Computed values

According to r2SCAN, YTaIr2Al in I-4m2 has a λ_dip (reflectance) of 440 nm and a reflectance at the local minimum of the reflection spectrum of 43 %. According to r2SCAN, RhHf2N2 in I4/mmm has a λ_dip (reflectance) of 460 nm and a reflectance at the local minimum of the reflection spectrum of 25 %. According to r2SCAN, TaCuZn2 in P4mm has a λ_dip (reflectance) of 630 nm and a reflectance at the local minimum of the reflection spectrum of 44 %. At the r2SCAN level, YPtAl6 in P4/mmm shows a λ_dip (reflectance) of 480 nm and a reflectance at the local minimum of the reflection spectrum of 56 %. At the r2SCAN+rVV10 level, BaCuSnP in P4/nmm shows a λ_dip (reflectance) of 470 nm and a reflectance at the local minimum of the reflection spectrum of 31 %. At the r2SCAN level, SrLaMg4 in F-43m shows a λ_dip (reflectance) of 440 nm and a reflectance at the local minimum of the reflection spectrum of 43 %. At the r2SCAN level, BaSi2 in P6/mmm shows a λ_dip (reflectance) of 520 nm and a reflectance at the local minimum of the reflection spectrum of 22 %. At the r2SCAN level, Mg4InGa2 in R-3m shows a λ_dip (reflectance) of 460 nm and a reflectance at the local minimum of the reflection spectrum of 76 %. According to r2SCAN, V4GaSiC2 in P-6m2 has a λ_dip (reflectance) of 570 nm and a reflectance at the local minimum of the reflection spectrum of 46 %. According to r2SCAN, antiperovskite Ce3AlN has a λ_dip (reflectance) of 420 nm and a reflectance at the local minimum of the reflection spectrum of 36 %. At the r2SCAN+rVV10 level, Ba8IrPt3 in R-3m shows a λ_dip (reflectance) of 460 nm and a reflectance at the local minimum of the reflection spectrum of 25 %. According to r2SCAN, HfNbZn2 in P4/mmm has a λ_dip (reflectance) of 590 nm and a reflectance at the local minimum of the reflection spectrum of 44 %. At the r2SCAN level, MoN in P63/mmc shows a λ_dip (reflectance) of 450 nm and a reflectance at the local minimum of the reflection spectrum of 36 %. According to r2SCAN, PdPtGa2 in P21 has a λ_dip (reflectance) of 660 nm and a reflectance at the local minimum of the reflection spectrum of 50 %. According to r2SCAN, YNbNi in Pmmn has a λ_dip (reflectance) of 460 nm and a reflectance at the local minimum of the reflection spectrum of 52 %. At the r2SCAN level, ScPd in Cmcm shows a λ_dip (reflectance) of 400 nm and a reflectance at the local minimum of the reflection spectrum of 36 %. According to r2SCAN, ordered CaPt2In0.5Al1.5 in P-4m2 has a λ_dip (reflectance) of 400 nm and a reflectance at the local minimum of the reflection spectrum of 38 %. At the r2SCAN level, Ca2MgAu3Ga4 in P-4m2 shows a λ_dip (reflectance) of 700 nm and a reflectance at the local minimum of the reflection spectrum of 64 %. At the r2SCAN level, Yb3InC in Pm-3m shows a λ_dip (reflectance) of 740 nm and a reflectance at the local minimum of the reflection spectrum of 30 %. At the r2SCAN level, Sc3AgC in I4/mcm shows a λ_dip (reflectance) of 700 nm and a reflectance at the local minimum of the reflection spectrum of 37 %. At the r2SCAN level, LaIrPtGe2 in P4/nmm shows a λ_dip (reflectance) of 600 nm and a reflectance at the local minimum of the reflection spectrum of 43 %. According to r2SCAN, Ti2NiZn in P4mm has a λ_dip (reflectance) of 440 nm and a reflectance at the local minimum of the reflection spectrum of 50 %. At the r2SCAN level, K2Mg5Sn3 in I4/mmm shows a λ_dip (reflectance) of 460 nm and a reflectance at the local minimum of the reflection spectrum of 53 %. At the r2SCAN+rVV10 level, BaCaAu4Bi2 in R-3m shows a λ_dip (reflectance) of 460 nm and a reflectance at the local minimum of the reflection spectrum of 44 %.